Simulation summary

| Compound | Space group | System | Theory | Remark | Substitution energy [eV] |
|---|---|---|---|---|---|
| intermetallic Ti2W7 | P-3m1 | Ta incorporated on the W sublattice (Ta_W) (next to 4 Ti and 10 W), sublattice concentration 1/28 | DFT-r2SCAN | - | 0.1 |
| Hf3Zr2CN4 | C2/m | Pb incorporated on the Zr sublattice (Pb_Zr), sublattice concentration 1/6 | r²SCAN+rVV10 | - | 7.1 |
| hafnium zirconium tungsten carbide HfZr3WC5 | R3m | Ta incorporated on the Hf sublattice (Ta_Hf), sublattice concentration 1/4 | DFT (LDA) | doubtful: it includes the strain energy of another functional's geometry | 0.6 |
| intermetallic FeCoPtNi5 | P4/mmm | Zn incorporated on the Pt sublattice (Zn_Pt), sublattice concentration 1/4 | PET-OMat-S (machine-learned potential) | - | -0.2 |
| TaCo2Al | Fm-3m | Sc substituting for Ta, 1 in 8 | DFT-r2SCAN | - | 0.0 |
| cubic pyrochlore calcium pyroniobate | - | Fe incorporated on the Nb sublattice (Fe_Nb), sublattice concentration 1/8 | GAM | doubtful: it includes the strain energy of another functional's geometry | 6.8 |
| PbSnSTe | P-1 | I incorporated on the Te sublattice (I_Te) (next to 4 Pb and 2 Sn), sublattice concentration 1/8 | r²SCAN-L | doubtful: it includes the strain energy of another functional's geometry | 0.0 |
| bismuth platinate pyrochlore | - | Cr incorporated on the Pt sublattice (Cr_Pt), sublattice concentration 1/8 | MS0 | doubtful: it includes the strain energy of another functional's geometry | -4.4 |